Computed values

Q: What does r²SCAN+rVV10 give for Ag3Ba2Sb5 (C2/c)?
A: The DOS at the Fermi level is 0.37 per eV per atom.

Q: What does r²SCAN give for Pt2ZrScLa2 (Ibam)?
A: The DOS at the Fermi level is 0.90 per eV per atom.

Q: What does r²SCAN give for YAu3Ga3 (P21/m)?
A: The DOS at the Fermi level is 0.38 per eV per atom.

Q: What does r²SCAN give for AgPt5Pd2 (Pbam)?
A: The DOS at the Fermi level is 1.50 per eV per atom.

Q: What does r²SCAN give for In2ZnIrBa (P4/mmm)?
A: The DOS at the Fermi level is 0.60 per eV per atom.

Task: estimate the r²SCAN result for Ga4Ir2Co (R-3m).
Answer: DOS at the Fermi level 0.40 per eV per atom

Q: What does r²SCAN give for Sc4NiZn (F-43m)?
A: The DOS at the Fermi level is 1.02 per eV per atom.

Q: What does r²SCAN give for Zr6PdN4 (Cmcm)?
A: The DOS at the Fermi level is 0.37 per eV per atom.

Q: What does r²SCAN give for SnGa3Mg6 (P21/c)?
A: The DOS at the Fermi level is 0.24 per eV per atom.

Task: estimate the r²SCAN result for EuLaLiS3 (C2/m).
Answer: DOS at the Fermi level 0.27 per eV per atom

Q: What does r²SCAN give for Ga3Co2Y (P6/mmm)?
A: The DOS at the Fermi level is 0.45 per eV per atom.

Task: estimate the r²SCAN result for PtNi2Ti2 (P4/mbm).
Answer: DOS at the Fermi level 0.56 per eV per atom

Task: estimate the r²SCAN result for In3CoTm8 (P63mc).
Answer: DOS at the Fermi level 0.11 per eV per atom

Task: estimate the r²SCAN result for Sc2HfCuAu2Zn3 (Amm2).
Answer: DOS at the Fermi level 0.64 per eV per atom

Q: What does r²SCAN give for Sc5P3 (P63/mcm)?
A: The DOS at the Fermi level is 0.65 per eV per atom.

Q: What does r²SCAN give for SnZnY (P63/mmc)?
A: The DOS at the Fermi level is 0.15 per eV per atom.

Q: What does r²SCAN+rVV10 give for Sr8Pd2P (C2/m)?
A: The DOS at the Fermi level is 0.74 per eV per atom.

Task: estimate the r²SCAN result for SrRh2Ga3 (P6/mmm).
Answer: DOS at the Fermi level 0.51 per eV per atom

Task: estimate the r²SCAN result for Sn3Ga2In (Pn-3m).
Answer: DOS at the Fermi level 0.49 per eV per atom

Task: estimate the r²SCAN result for NiZr4Si4 (C2/m).
Answer: DOS at the Fermi level 0.56 per eV per atom

Q: What does r²SCAN give for Ga2CuSe4 (I-42m)?
A: The DOS at the Fermi level is 0.57 per eV per atom.

Task: estimate the r²SCAN result for Y3TiPd12 (P4/mmm).
Answer: DOS at the Fermi level 0.30 per eV per atom

Q: What does r²SCAN give for IrHfBa (P4/nmm)?
A: The DOS at the Fermi level is 0.76 per eV per atom.

Q: What does r²SCAN give for RuNiSi2 (P21)?
A: The DOS at the Fermi level is 0.10 per eV per atom.